| crystal | symmetry | system | method | conduction band minimum below the vacuum level [eV] |
|---|---|---|---|---|
| Mg30CdZnO32 | P4/mmm | (100) surface, ending in Mg6CdZnO8 over Mg8O8, from the bulk band edges | r²SCAN | 0.3 |